* LaRhSi2 (space group P21/m), neutral Si vacancy (6-fold site), 32-atom cell: HSEsol average DOS within approximately ±0.4 eV of the Fermi level 0.331 states/eV per atom
* Ti2ZnAl3 (space group #194): r²SCAN+rVV10 average DOS within approximately ±0.4 eV of the Fermi level 0.604 states/eV per atom
* RhGa4Al (space group #140), Sn_Al, 1 out of 4: BEEF-vdW average DOS within approximately ±0.4 eV of the Fermi level 0.358 states/eV per atom
* MnAu2 (space group #62), Zn_Mn, 1 out of 8: AM05 average DOS within approximately ±0.4 eV of the Fermi level 0.515 states/eV per atom, spin polarization near EF -5.16 %, total spin moment per cell 3.988 μ_B, maximum site-projected spin moment 3.884 μ_B